formula & space group & case & theory & substitution energy [eV] \\
\hline
strontium copper oxide (SrCu$_{2}$O$_{2}$) & Fddd, no. 70 & substitutional selenium impurity at the copper site, substitution level 1/12 & DFT (PBEsol) & 0.71 \\